First-principles data

K3AuH5 [#140] was studied in PBEsol, where its theoretical density equals 3.34 g cm⁻³ and its DOS at EF equals 0.16 per eV per atom.
LiTcO4 [#15] was studied in r2SCAN, where its average volume per atom equals 14.8 A^3/atom.
Within r2SCAN, SrCrMoO7 [#39] is found to have a theoretical density of 3.41 g cm⁻³, a decomposition energy (negative if stable) of 43 meV/atom and a cohesive energy of the solid of 5.40 eV atom⁻¹.
Within PBE, Ti7B10N2 [#166] is found to have a theoretical density of 4.69 g cm⁻³, a decomposition energy (negative if stable) of 11 meV/atom, a cohesive energy of the solid of 6.98 eV atom⁻¹ and a DOS at EF of 0.16 per eV per atom.
Within HSE06, TiNF [#74] is found to have a theoretical smallest valence-to-conduction band separation at the same k-point of 2.35 eV and a theoretical density of 3.56 g cm⁻³.
Within r2SCAN, Tl3MnFeS4 [#1] is found to have a largest site-resolved magnetic moment of 3.68 μB, a volume magnetization μ0M of 0.00 T and a magnetic energy difference ΔE = E_other − EFM (lowest-energy other order) of -402 meV per magnetic atom.
Within r2SCAN, Rb2C2O4(CO3) [#4] is found to have a total magnetic moment per atom of 0.00 μB per atom.
Within r2SCAN, TaNiB [#62] is found to have a modulus of elasticity in shear of 186.7 GPa and a Young's modulus of elasticity of 461 GPa.
Within PBE, ZrNbV4 [F-43m] is found to have a theoretical density of 6.77 g cm⁻³, a decomposition energy (negative if stable) of 38 meV/atom, a cohesive energy of the solid of 5.78 eV atom⁻¹ and a DOS at EF of 2.06 per eV per atom.
CsLiMoO4 [#216] was studied in PBE, where its average volume per atom equals 22.1 A^3/atom.
Within PBE, NaSmSe2 [#227] is found to have a theoretical density of 5.09 g cm⁻³ and a decomposition energy (negative if stable) of -110 meV/atom.
Pb2MnFeO6 [#107] was studied in r²SCAN+rVV10, where its average volume per atom equals 11.8 A^3/atom.